Calculated properties

Within PBEsol ΔSCF on r2SCAN+rVV10 geometries, a surface Ge atom (bonded to 3 Ge, and to Cl of the adsorbate; 0.5 Å below the adsorbate-free surface's top heavy atom) beside reacted BCl3 (split into BCl2 (on Ge) and Cl (on Ge)) on adsorbate-free Ge(100) with buckled Ge-Ge dimers in a p(2×2) arrangement (coverage = 0.78/nm2) (remark: its lab check passed, but had no case like this; a 3p hole stands in for the 3d one; other products may be lower) is found to have a core-level Ge 3d5/2 binding energy (from the vacuum level of the adsorbate-free surface, calibrated to one measured line) of 34.23 eV and a core-level Ge 3d5/2 binding-energy shift (relative to the substrate's own line) of 0.40 eV.